First-principles data

PBE+D3(BJ) run on ordered Hf0.2Ti0.8Se2 (space group P-3m1), (0001)-plane biaxial strain: -2.4% finished: cell volume per atom = 20.4 Å^3/atom
PET-MAD-S 1.6 (machine-learned potential) run on Hf2Ta (space group P3m1) finished: cell volume per atom = 20.5 Å^3/atom
DFT-PBE run on Ge2HfNiSi2 (space group F222) finished: cell volume per atom = 15.8 Å^3/atom
PET-MAD-S 1.6+D3(BJ) (machine-learned potential) run on ordered Sc0.5Al0.5N (space group P-6m2) finished: cell volume per atom = 11.6 Å^3/atom